With SevenNet-l3i5+D3(BJ) (machine-learned potential), we obtain for an atomically thin sheet of orthorhombic Sb2Se3 (Pnma) (2 layers) a cleaving energy of 0.53 J m⁻². Calculations on an atomically thin sheet of rhombohedral GeBiSbTe4 (R3m) (2 layers) with rVV10 yield a cleaving energy of 0.53 J m⁻². With PET-OMAD-S+D3(BJ) (machine-learned potential), we obtain for an atomically thin sheet of tetragonal GeS2 (P42/nmc) (2 layers) a cleaving energy of 0.48 J m⁻². Calculations on a sheet of BiSbSeTe2 (R3m) (1 layer) with PBE+D3(BJ) yield a cleaving energy of 0.46 J m⁻². Calculations on an atomically thin sheet of monoclinic Mo3WSSe7 (Cm) (2 layers) with r²SCAN+D3(BJ) yield a cleaving energy of 0.45 J m⁻². Calculations on an atomically thin sheet of monoclinic Bi3SbS2TeSe3 (Cm) (1 layer) with PET-MAD-S 1.6+D3(BJ) (machine-learned potential) yield a cleaving energy of 0.36 J m⁻². With PBE+D3(BJ), we obtain for an atomically thin sheet of 1T-TiSe2 (1 layer) a cleaving energy of 0.57 J m⁻². With MACE-MPA-0+D3(BJ) (machine-learned potential), we obtain for an atomically thin sheet of monoclinic Sn2ZrS6 (C2/m) (1 layer) a cleaving energy of 0.42 J m⁻².